Calculated properties

DFT-r2SCAN predicts that Hf<sub>6</sub>AlGaN<sub>2</sub> in #38 (+1.6% axial strain in the [001] direction) has a D(E) averaged from about 0.2 eV below to about 0.2 eV above E<sub>F</sub> of 0.453 states/eV per atom, a strain energy of 2.315 meV/atom and a stress along the uniaxial loading direction (positive for tension) of 2.852 GPa.